First-principles data

DFT-r2SCAN predicts that SrScCu10 intermetallic (Pmmm) (remark: metallic, and in good metals electrons carry most of the heat) has a bulk over shear modulus of 2.55, a longitudinal sound speed of 4.77 km/s, a transverse sound speed of 2.42 km/s, a mean sound speed of 2.71 km/s, a Debye temperature of 330 K and a minimum lattice thermal conductivity of 0.89 W/(m K). DFT-r2SCAN predicts that Ca2PtN2 (I4/mmm) has a bulk over shear modulus of 1.69, a longitudinal sound speed of 5.19 km/s, a transverse sound speed of 2.98 km/s, a mean sound speed of 3.31 km/s, a Debye temperature of 391 K and a minimum lattice thermal conductivity of 0.97 W/(m K).